Calculations on Hg2Mn3O8 (C2/m) with GGA-PBE yield a conduction-band effective mass of 1.36 m₀.

With GGA-PBE, we obtain for Ga3Al4P4As3 (R3m) an atomic volume of 22.0 A^3/atom.